DFT results

r²SCAN run on Sc4AsSe3 (space group I4/mmm) finished: K0 = 88 GPa
r²SCAN run on Pm2O3 (space group C2/m) finished: K0 = 138 GPa
r²SCAN run on ordered Hf0.5Zr0.5Sb0.5As0.5 (space group P-6m2) finished: K0 = 117 GPa
r²SCAN run on CaPtO3 (space group P6322) finished: K0 = 108 GPa
r²SCAN run on Ba3Al11 (space group Immm) finished: K0 = 49 GPa
r²SCAN+rVV10 run on CrTeSe (space group P21/m) finished: K0 = 41 GPa
r²SCAN run on MgTeF6 (space group R-3) finished: K0 = 18 GPa
r²SCAN+rVV10 run on La4InTe3 (space group I4/mmm) finished: K0 = 56 GPa
r²SCAN+rVV10 run on Sr2GeAs2 (space group P21/c) finished: K0 = 44 GPa
r²SCAN run on VNi4Ga (space group C2/m) finished: K0 = 210 GPa
r²SCAN run on CoRh2Ir2 (space group Immm) finished: K0 = 295 GPa
r²SCAN+rVV10 run on PtSbTe (space group Pmn21) finished: K0 = 105 GPa